VTiCa2N4 (P21/m, No. 11), double counting: following, bands: pbesol, kelvin: 600; PBEsol+DMFT at 600 K, paramagnetic; paramagnet's gap by DMFT 0.0 eV; mass enhancement by DMFT 1.37; electronic heat capacity coefficient γ by DMFT, per formula unit 7.2 mJ/(mol K²); paramagnet's largest lasting local moment along one axis by DMFT 0.30 μB; largest instantaneous local moment along one axis by DMFT 1.64 μB
Ga2Ir2OsMn7 (I-4m2, No. 119); r2SCAN meta-GGA; volume 13.9 Å³/atom
Ni2Cu2KS3 (P4mm, No. 99); r2SCAN meta-GGA; volume 16.6 Å³/atom
CaSnGe6Se8 (Immm); r²SCAN+rVV10; volume 23.1 Å³/atom